## Ta2GaC MAX phase
r²SCAN results
lattice constant a: 3.108 Å
lattice constant c: 13.58 Å
density: 12.97 g/cm³
mean distance to the nearest neighbour: 2.336 Å
shortest distance from Ta to its first shell of neighbours: 2.179 Å
longest distance from Ta to its first shell of neighbours: 2.179 Å
lab value: a = 3.1, c = 13.57 Å (MAX phase), density = 13.05 g/cm³ (theoretical density from lattice parameters)

## SrMgSn2Se4 in Cmmm, No. 65, +3% biaxial strain parallel to (100)
r²SCAN results
lattice constant a: 8.264 Å
lattice constant b: 12.26 Å
lattice constant c: 4.337 Å
density: 5.029 g/cm³
mean distance to the nearest neighbour: 2.947 Å
shortest distance from Sn to its first shell of neighbours: 2.999 Å